DFT results

According to r²SCAN+rVV10, 6-atom magnesium nucleus on α-cristobalite SiO2(101) bearing 4.9 single (non-geminal) silanols per nm² (unreacted with the surface) (remark: this method missed its lab check; may include a change of the surface itself; the flat form isn't level) has an energy of the heaped or upright form relative to the flat-lying form of -0.86 eV. At the rev-vdW-DF2 level, a 5-atom Mo cluster on the β-Si3N4(10-10) surface with NH2 and NH groups at 4.5 and 4.5 per nm², respectively (unreacted with the surface) (remark: the same calculation in r2SCAN+rVV10 missed its lab check; the flat form isn't level) shows an energy of the heaped or upright form relative to the flat-lying form of -1.78 eV.